Computed values

clean TiN(100), surface Ti atom (bonded to 5 N, and to N of the adsorbate; 0.1 Å below the adsorbate-free surface's top heavy atom; one of 2 alike) beside the adsorbed product of the step Zr(NEtMe)4 → Zr(NEtMe)3* + NEtMe*, surface coverage 0.86 nm⁻² | PBEsol ΔSCF on r2SCAN+rVV10 geometries (remark: its lab check passed, but had no case like this; its calibration, in a metal, may not carry over; the product may have lower forms) | E_B(Ti 2p3/2) (E_F = 0, calibrated to one experimental line): 454.69 eV